At the PBEsol at r2SCAN's lattice level, the Sn-Si pair (Sn_Zn–Si_Zn) in ZnO (zinc oxide) (charge +2, Cs symmetry, local vibrational mode: the highest of 6, mainly a stretch of O-Si) (remark: its lab check passed, but had no case like this) shows a harmonic wavenumber of 847 cm-1.

At the rev-vdW-DF2 level, an ordered monolayer of the thiol C6H5F9S (R-SH → RS* + ½ H2, R = 1H,1H,2H,2H-perfluorohexyl) on bare Cu(100) (2.63 molecules per nm², 1 per cell) (remark: this kind of calculation missed its lab check; without the metal adatoms that real thiolates bind; such tilts were far too large) shows a tilt of the tails from the surface normal of 59 degrees.

At the r2SCAN+rVV10 level, the reaction O-ZnMe* + H2O → O-Zn(OH)* + CH4 (co-reactant's ligand exchange; following O-H* + ZnMe2 → O-ZnMe* + CH4; the grafted Zn is bonded to one O and one OH of the surface) on hydroxylated rutile SnO2(110), with 4.7 terminal OH and 4.7 bridging OH per nm² (1.29 nm² cell) (remark: this method missed its lab check on barriers; sensitive to the slab's thickness) shows an activation barrier (from the adsorbed state) of 1.10 eV and a transition-state energy (relative to the separated reactants) of 0.20 eV.

At the r2SCAN on HSE06 geometries level, Zr on In's site next to interstitial F in bixbyite In2O3 (space group Ia-3) (charge +1, spin 1/2, on the In site with 6 O at a mean 2.19 Å, about C1 symmetry, nucleus: Zr with 6 O at 2.08 to 2.19 Å and 1 F at 2.09 Å, part of the defect, 2.14 Å from the atom with the most spin) (remark: a lower, rearranged state exists; the isotropic part is numerically unsure by about 3 MHz; the isotropic part lacks core polarization; in a test radical the isotropic part was over 25% off the all-electron value) shows an isotropic ⁹¹Zr hyperfine coupling a of 8.36 MHz.

At the LAK ΔSCF on r2SCAN geometries level, a metal with a share of the trapped electrons at an O vacancy holding one H (charge -1; with two electrons trapped on metals) in amorphous In-Ga-Zn oxide (In:Ga:Zn = 2:1:1) (remark: not checked against measurements; a learned potential made the glass; without the cell's charged background, about 0.2 eV higher per unit of positive charge; most sites may ionize in a larger cell; some sites aren't minima in HSE06; some sites include a lasting rearrangement of the glass; most sites are probably less stable than at charge +1) shows a core-level Ga 2p binding-energy shift (relative to its element's mean in the defect-free film, mean over 21 sites where that is Ga) of -0.47 eV, a core-level Ga 2p binding-energy shift (relative to its element's mean in the defect-free film, lowest of 21 sites where that is Ga) of -1.13 eV, a core-level Ga 2p binding-energy shift (relative to its element's mean in the defect-free film, highest of 21 sites where that is Ga) of 0.04 eV, a core-level Ga 2p binding-energy shift (relative to its element's mean in the defect-free film, mean over the 16 sites where it's bonded to 3 O) of -0.56 eV, a core-level Ga 2p binding-energy shift (relative to its element's mean in the defect-free film, mean over the 3 sites where it's bonded to 4 O) of -0.21 eV and a core-level In 3d binding-energy shift (relative to its element's mean in the defect-free film, mean over 33 sites where that is In) of -0.50 eV.

According to GGA-PBEsol, chemical (antisite) disorder in Ru2Al3 (space group I4/mmm, #139) (Bragg–Williams order parameter 0.50, with 1 for perfect order and 0 for complete disorder, initialized ferromagnetically) (remark: a cell changed shape, which a film might not allow; relaxed without spin) has a density of states at the Fermi level of 0.50 states/(eV atom) and an energy above the perfect crystal of 0.268 eV/atom.

At the B2GP-PLYP-D3(BJ)//ωB97X-D3(BJ) level, the gas-phase dissociative electron attachment e⁻ + ScCp2(SiH3) → ScCp(SiH3) + Cp⁻ (remark: not checked against measurements) shows a thermochemical threshold energy at 0 K of 2.89 eV.

According to r2SCAN on HSE06 geometries, the Mg-Hf pair (Mg_Si–Hf_Si) in alpha-quartz silica (space group P3221, #154) (charge -1, spin 1/2, about C1 symmetry, nucleus: O with 1 Si at 1.58 Å and 1 Mg at 1.88 Å, 2.41 Å from the atom with the most spin) (remark: HSE06, which gave the structure, may spread the hole too far) has a quadrupole coupling eQVzz/h of ¹⁷O of 2.78 MHz and a net spin on the atom (in its Voronoi cell) of 0.217 electrons.

According to r²SCAN, Sn-doped polar orthorhombic ZrO2 (Pca2₁) with Sn on 6.25% of cation sites (film orientation (111), biaxial strain 0%, alloy model: one Zr30Sn2O64 SQS, domain state: single, tensor axes: 1 = long axis, 3 = P direction from the fluorite reference) (remark: not checked against measurements) has a piezoelectric constant e33 of -2.06 C/m², a piezoelectric constant e31 of -2.95 C/m², a piezoelectric constant e32 of -2.30 C/m², a piezoelectric constant e15 of -0.44 C/m² and a piezoelectric constant e24 of 0.60 C/m².

According to optB88-vdW//rev-vdW-DF2, CHCHCHCHCHCH(ads) → 2 CHCHCH(ads) on Ir(100) (remark: not checked against measurements) has a reaction energy (each species adsorbed separately) of -0.34 eV.

According to r²SCAN, Pd substituting for N in WN (tungsten mononitride) (space group Pm-3m, #221) (element-rich limits at μ_i = μ_i(pure element) or where a vacancy formation energy reaches zero, other compounds neglected) (remark: not checked against measurements) has a solution energy (W-rich, Pd from bulk Pd) of 3.13 eV and a solution energy (N-rich, Pd from bulk Pd) of 4.09 eV.

At the LAK on r2SCAN geometries level, a Ga atom (bonded to 5 O; 2.53 Å from the defect) at an O vacancy (charge 0; the missing O was bonded to 1 In and 2 Ga; nearest metals In at 1.4 Å, Ga at 1.5 Å, Ga at 2.5 Å, In at 3.4 Å and Ga at 3.6 Å) in amorphous In-Ga-O with In:Ga = 1:5 (remark: such values missed their lab check; a learned potential made the glass) shows a quadrupole coupling C_Q of ⁷¹Ga of -24.4 MHz.